Calculated properties

α-cristobalite SiO2(101) surface with 4.9 single silanol groups per nm², band of the C-C stretch of CH bonded to two C and Hf (the lower in wavenumber of 2 such; one mode per cell) at the reacting site before the step O-Hf(C5H5)(OH)2* + H2O → O-Hf(OH)3* + CpH (earlier: HfCp(NMe2)3 binds at O-H and loses NMe2 as HNMe2, then H2O replaces the grafted group's NMe2 with OH, releasing HNMe2 (twice)), cell area 1.6 nm² | rev-vdW-DF2 | bond length averaged over the stretching bonds 1.422 Å
Si(100)-(2×1) with coadsorbed OH and H (one pair per dimer, all OH along one edge of the dimer row), band of the antisymmetric Mo-O stretch of O bonded to Mo (one mode per cell) at the reacting site after the step O-H* + O-MoO2Cl* → (O)2MoO2* + HCl (earlier: MoO2Cl2 binds at O-H and loses Cl as HCl), cell area 1.2 nm² | r2SCAN+rVV10 (remark: the product may have lower forms) | bond length averaged over the stretching bonds 1.699 Å | interatomic force constant along the bond axis, from the Cartesian Hessian 45.9 eV/Å²